Simulation summary

galena (PbS), uniaxial [110] strain of -1.5% by DFT (LDA) → strain energy 1.209 meV/atom, uniaxial stress (+ tensile, − compressive) -0.997 GPa
w-BN (P63mc), -4.5% uniaxial strain along [11-20], other dimensions held by PET-OMat-S (machine-learned potential) → strain energy 36.92 meV/atom, uniaxial stress (+ tensile, − compressive) -46.62 GPa
Al2CO (P-4m2), (001)-plane biaxial strain: -2% by DFT-PBEsol → strain energy 6.301 meV/atom, ⟨σ∥⟩ (tension positive) -4.549 GPa
NaBiHf2O6 (Imm2), -2% uniaxial strain along [001] by DFT-PBEsol → strain energy 3.009 meV/atom, uniaxial stress (+ tensile, − compressive) -3.678 GPa
intermetallic HfTiZnIn (P4mm), (001)-plane biaxial strain: -1.2% by PET-OMAD-S (machine-learned potential) → strain energy 2.057 meV/atom, ⟨σ∥⟩ (tension positive) -1.553 GPa
Ba6Se3TeS2 (C2/m), -2% biaxial strain in the (001) plane by DFT-PBEsol → strain energy 7.418 meV/atom, ⟨σ∥⟩ (tension positive) -1.745 GPa
ordered In0.5Ga0.25Al0.25P0.75Sb0.25 (Cm), (001)-plane biaxial strain: -1% by DFT-r2SCAN → strain energy 1.628 meV/atom, ⟨σ∥⟩ (tension positive) -1.057 GPa
ordered Sn0.25Ge0.75 (P-4m2), (001)-plane biaxial strain: +1% by PET-OMAD-S (machine-learned potential) → strain energy 1.272 meV/atom, ⟨σ∥⟩ (tension positive) 0.800 GPa
ordered Mg0.5Cd0.25Zn0.25Te (P-4m2), (110)-plane biaxial strain: +1% by DFT-r2SCAN → strain energy 0.893 meV/atom, ⟨σ∥⟩ (tension positive) 0.431 GPa
intermetallic MgHfPd2 (Fm-3m), (111)-plane biaxial strain: +1% by PET-OMat-S (machine-learned potential) → strain energy 2.066 meV/atom, ⟨σ∥⟩ (tension positive) 1.912 GPa
sodium chloride (NaCl), +2.4% biaxial strain parallel to (110), zero out-of-plane strain by WC → strain energy 3.658 meV/atom, ⟨σ∥⟩ (tension positive) 1.289 GPa
ZnTe (F-43m), -1.5% biaxial strain in the (001) plane by DFT-PBEsol → strain energy 2.705 meV/atom, ⟨σ∥⟩ (tension positive) -1.053 GPa
GaAl3BAs5 (R3m), -1.5% biaxial strain in the (0001) plane by DFT-PBEsol → strain energy 4.914 meV/atom, ⟨σ∥⟩ (tension positive) -2.554 GPa
LaBi2O4Br (P4/mmm), -0.8% uniaxial strain along [100] by WC → strain energy 0.440 meV/atom, uniaxial stress (+ tensile, − compressive) -0.956 GPa
cesium rubidium magnesium bromide (CsRb2MgBr5) (Immm), (100)-plane biaxial strain: -0.75% by DFT-PBEsol → strain energy 0.488 meV/atom, ⟨σ∥⟩ (tension positive) -0.295 GPa
magnesium mercury zinc selenide (MgHgZnSe3) (P3m1), (11-20)-plane biaxial strain: -1% by AM05 → strain energy 1.414 meV/atom, ⟨σ∥⟩ (tension positive) -0.825 GPa
TeSe2 (C2/m), uniaxial [001] strain of +2% by optB88-vdW → strain energy 1.587 meV/atom, uniaxial stress (+ tensile, − compressive) 0.918 GPa
theta-TaN, (10-10)-plane biaxial strain: -0.75% by DFT-HSE06 → strain energy 3.323 meV/atom, ⟨σ∥⟩ (tension positive) -6.654 GPa
LiSb3O4Cl2 (Amm2), (100)-plane biaxial strain: +2% by vdW-DF3-opt2 → strain energy 5.133 meV/atom, ⟨σ∥⟩ (tension positive) 2.499 GPa
Ba6Sr2MgCa3 (Imm2), +1.5% uniaxial strain along [100] by DFT-HSE06 → strain energy 0.499 meV/atom, uniaxial stress (+ tensile, − compressive) 0.190 GPa
half-Heusler ScPtSb (F-43m), -3% biaxial strain in the (110) plane, other dimensions held by DFT-PBEsol → strain energy 38.16 meV/atom, ⟨σ∥⟩ (tension positive) -10.41 GPa
HfZrS3Te (Cm), +1.5% biaxial strain in the (100) plane by r2SCAN+D3(BJ) → strain energy 4.805 meV/atom, ⟨σ∥⟩ (tension positive) 2.012 GPa
titanium nitride (Ti2N) (P-3m1), under +3.6% shear between [11-20] and [1-100] by MACE-MPA-0 (machine-learned potential) → strain energy 6.773 meV/atom, stress in shear 4.850 GPa
intermetallic V2In (I4/mmm), (001)-plane biaxial strain: -3% by DFT-r2SCAN (remark: doubtful) → strain energy 26.81 meV/atom